First-principles data

1. ordered Mg₀.₅Cd₀.₅SiAs₂ (I4̄), substitutional Ag on the Cd site: the study of a defect (r²SCAN, against HSE06's band edges, with one trapped carrier's self-interaction removed) formation energy of the defect with the Fermi level at mid-gap, under growth conditions that favour it 0.36 eV, ΔH_f of the defect at E_F = E_VBM + E_g/2 on its energetically preferred site, in its most favorable growth limit 0.36 eV
2. trigonal Te, Al interstitial: the study of a defect (r²SCAN+rVV10, against HSE06's band edges) formation energy of the defect with the Fermi level at mid-gap, under growth conditions that favour it 2.34 eV, interstitial E_f at E_F = E_g/2 (elemental chemical potential) 1.00 eV
3. ordered Cd₀.₅Zn₀.₅SiAs₂ (I4̄), substitutional Ge on the As site: the study of a defect (r²SCAN, against HSE06's band edges) formation energy of the defect with the Fermi level at mid-gap, under growth conditions that favour it 0.68 eV, ΔH_f of the defect at E_F = E_VBM + E_g/2 on its energetically preferred site, in its most favorable growth limit 0.68 eV
4. Y₂Ba₂O₅ (C2/m), Ni interstitial: the study of a defect (r²SCAN, against HSE06's band edges) formation energy of the defect with the Fermi level at mid-gap, under growth conditions that favour it 1.70 eV, interstitial E_f at E_F = E_g/2 (elemental chemical potential) 1.70 eV
5. Ruddlesden-Popper ZrBa₂O₄, F interstitial: the study of a defect (r²SCAN, against HSE06's band edges) formation energy of the defect with the Fermi level at mid-gap, under growth conditions that favour it 0.66 eV, interstitial E_f at E_F = E_g/2 (elemental chemical potential) -3.35 eV
6. Cd₂GeAs₄ (Pnma), O interstitial: the study of a defect (r²SCAN, against HSE06's band edges) formation energy of the defect with the Fermi level at mid-gap, under growth conditions that favour it 1.52 eV, interstitial E_f at E_F = E_g/2 (elemental chemical potential) -1.13 eV
7. Nb₂Mg₄O₉ (P3̄c1), Ag interstitial: the study of a defect (r²SCAN, against HSE06's band edges, with one trapped carrier's self-interaction removed) formation energy of the defect with the Fermi level at mid-gap, under growth conditions that favour it 3.67 eV, interstitial E_f at E_F = E_g/2 (elemental chemical potential) 3.67 eV
8. hexagonal La₂O₃, Cl interstitial: the study of a defect (r²SCAN, against HSE06's band edges) formation energy of the defect with the Fermi level at mid-gap, under growth conditions that favour it 3.06 eV, interstitial E_f at E_F = E_g/2 (elemental chemical potential) 1.19 eV
9. MgF2 (Pbcn), interstitial O: the study of a defect (r²SCAN, against HSE06's band edges) formation energy of the defect with the Fermi level at mid-gap, under growth conditions that favour it 4.56 eV, interstitial E_f at E_F = E_g/2 (elemental chemical potential) 3.46 eV
10. ordered ZnSn₀.₅Si₀.₅N₂ (Pmn2₁), substitutional In on the Si site: the study of a defect (r²SCAN, against HSE06's band edges, with one trapped carrier's self-interaction removed) formation energy of the defect with the Fermi level at mid-gap, under growth conditions that favour it 1.88 eV
11. ordered In₀.₅Ga₁.₅O₃ (P1̄), antisite Ga on the In sublattice: the study of a defect (r²SCAN, against HSE06's band edges, with one trapped carrier's self-interaction removed) formation energy of the defect with the Fermi level at mid-gap, under growth conditions that favour it 0.00 eV
12. ordered Cd₀.₅Zn₀.₅SiP₂ (I4̄), Li interstitial: the study of a defect (r²SCAN, against HSE06's band edges) formation energy of the defect with the Fermi level at mid-gap, under growth conditions that favour it 0.67 eV, interstitial E_f at E_F = E_g/2 (elemental chemical potential) -0.39 eV
13. ordered Ga₀.₅Al₀.₅Sb (P4̄m2), Co interstitial: the study of a defect (r²SCAN+rVV10, against HSE06's band edges) formation energy of the defect with the Fermi level at mid-gap, under growth conditions that favour it 2.68 eV, interstitial E_f at E_F = E_g/2 (elemental chemical potential) 2.09 eV
14. AgAsS (Pnma), interstitial H: the study of a defect (r²SCAN, against HSE06's band edges) formation energy of the defect with the Fermi level at mid-gap, under growth conditions that favour it 1.45 eV
15. InScSe₂ (R3̄m), substitutional Ca on the Sc site: the study of a defect (r²SCAN+rVV10, against HSE06's band edges) formation energy of the defect with the Fermi level at mid-gap, under growth conditions that favour it 0.01 eV
16. ZnO, N interstitial: the study of a defect (r²SCAN, against HSE06's band edges) formation energy of the defect with the Fermi level at mid-gap, under growth conditions that favour it 4.68 eV, interstitial E_f at E_F = E_g/2 (elemental chemical potential) 3.65 eV
17. Cd4OS3 (Pmn21), Ag on Cd's site: the study of a defect (r²SCAN, against HSE06's band edges, with one trapped carrier's self-interaction removed) formation energy of the defect with the Fermi level at mid-gap, under growth conditions that favour it 1.68 eV
18. B8 BaO, Na interstitial: the study of a defect (r²SCAN, against HSE06's band edges) formation energy of the defect with the Fermi level at mid-gap, under growth conditions that favour it 1.75 eV, interstitial E_f at E_F = E_g/2 (elemental chemical potential) 1.75 eV
19. Mo₄Lu₂O₁₅ (P2₁/c), Cu interstitial: the study of a defect (r²SCAN, against HSE06's band edges) formation energy of the defect with the Fermi level at mid-gap, under growth conditions that favour it -0.20 eV, interstitial E_f at E_F = E_g/2 (elemental chemical potential) -0.20 eV
20. In₄GeS₄ (Pa3̄), substitutional Bi on the S site: the study of a defect (r²SCAN, against HSE06's band edges, with one trapped carrier's self-interaction removed) formation energy of the defect with the Fermi level at mid-gap, under growth conditions that favour it 1.01 eV
21. Be2SnSiAs4 (I-4), Tl on Be's site: the study of a defect (r²SCAN, against HSE06's band edges) formation energy of the defect with the Fermi level at mid-gap, under growth conditions that favour it 0.90 eV, ΔH_f of the defect at E_F = E_VBM + E_g/2 on its energetically preferred site, in its most favorable growth limit 0.90 eV
22. AgGeSiP₃ (Cm), Ar interstitial: the study of a defect (r²SCAN, against HSE06's band edges) formation energy of the defect with the Fermi level at mid-gap, under growth conditions that favour it 4.51 eV, interstitial E_f at E_F = E_g/2 (elemental chemical potential) 4.51 eV
23. AuO (C2/m), interstitial Na: the study of a defect (r²SCAN+rVV10, against HSE06's band edges) formation energy of the defect with the Fermi level at mid-gap, under growth conditions that favour it 1.79 eV, interstitial E_f at E_F = E_g/2 (elemental chemical potential) -1.34 eV
24. PbZrO4 (I41/a), interstitial H: the study of a defect (r²SCAN+rVV10, against HSE06's band edges) formation energy of the defect with the Fermi level at mid-gap, under growth conditions that favour it 0.46 eV
25. Mg₂BaO₃ (Immm), N interstitial: the study of a defect (r²SCAN, against HSE06's band edges) formation energy of the defect with the Fermi level at mid-gap, under growth conditions that favour it 5.02 eV, interstitial E_f at E_F = E_g/2 (elemental chemical potential) 3.99 eV
26. ZnCd₂Te₃ (Cc), substitutional Ag on the Cd site: the study of a defect (r²SCAN+rVV10, against HSE06's band edges) formation energy of the defect with the Fermi level at mid-gap, under growth conditions that favour it 0.13 eV, ΔH_f of the defect at E_F = E_VBM + E_g/2 on its energetically preferred site, in its most favorable growth limit 0.13 eV
27. ZnCu₂GeTe₃S (Cm), Mn interstitial: the study of a defect (r²SCAN+rVV10, against HSE06's band edges) formation energy of the defect with the Fermi level at mid-gap, under growth conditions that favour it 1.78 eV, interstitial E_f at E_F = E_g/2 (elemental chemical potential) 0.59 eV
28. IrY₃O₆ (R3̄), Be interstitial: the study of a defect (r²SCAN, against HSE06's band edges) formation energy of the defect with the Fermi level at mid-gap, under growth conditions that favour it 3.32 eV, interstitial E_f at E_F = E_g/2 (elemental chemical potential) -1.14 eV
29. CaGeO₃ perovskite (Pnma), H interstitial: the study of a defect (r²SCAN, against HSE06's band edges) formation energy of the defect with the Fermi level at mid-gap, under growth conditions that favour it 0.58 eV
30. AlZn₂CuSe₄ (I4̄2m), F interstitial: the study of a defect (r²SCAN, against HSE06's band edges, with one trapped carrier's self-interaction removed) formation energy of the defect with the Fermi level at mid-gap, under growth conditions that favour it 1.42 eV, interstitial E_f at E_F = E_g/2 (elemental chemical potential) -2.90 eV
31. Mg3TeO6 (R-3), interstitial H: the study of a defect (r²SCAN, against HSE06's band edges, with one trapped carrier's self-interaction removed) formation energy of the defect with the Fermi level at mid-gap, under growth conditions that favour it 0.69 eV
32. Nb₇LaO₁₂ (P2₁/c), Ni interstitial: the study of a defect (r²SCAN, against HSE06's band edges) formation energy of the defect with the Fermi level at mid-gap, under growth conditions that favour it 2.22 eV, interstitial E_f at E_F = E_g/2 (elemental chemical potential) 2.14 eV